Calculated properties

DFT (r2SCAN) predicts that TaTi15Hf8O48 (space group Cm) has a volume of 11.5 Å³/atom.